DFT results

Formula & Symmetry & Case & Theory & Remark & Result \\
\hline
monoclinic PtAgF$_4$ & C2/m & - & AM05 & - & calculated band gap E$_g$ 0.00 eV \\
rhombohedral CuAlO$_2$ (copper aluminum dioxide) & R3m & - & LDA & - & electronic DOS in a window of about ±0.2 eV centered on the Fermi energy 0.365 states/eV per atom; Fermi velocity averaged over the Fermi surface 1.152 10⁵ m/s \\
tetragonal CrCoFe$_6$ & I4/mmm & - & PBEsol & doubtful & crystallographic density D$_x$ 8.504 g/cc; mean nearest-neighbour (NN) spacing 2.415 angstrom; unit cell dimension a 3.932 angstrom; unit-cell edge length c 11.26 angstrom; mean distance between the chromium site and the 12 closest atoms 2.540 angstrom \\
rhombohedral InB$_4$N$_2$Sb$_3$ & R3m & - & BEEF-vdW & - & calculated band gap E$_g$ 0.00 eV \\
Fe6IrGa & R-3m & - & WC & - & net magnetic moment μ 1.91 μB/atom \\
tetragonal Dy$_2$CuGa & P4/mmm & ε_[001] = -2.25%, uniaxial & LDA+U & not the ground state & calculated band gap E$_g$ 0.00 eV \\
orthorhombic Mn$_3$CuPtNi$_7$ & Pmmm & - & AM05 & doubtful: it includes the strain energy of another functional's geometry & formation energy from the elements -0.10 eV per atom \\
tetragonal TiMnIrNi & P4$_2$/mmc & - & PBEsol & doubtful: it relaxed to a cell whose proportions differ from the given one's by over 8% & bulk modulus B 214 GPa \\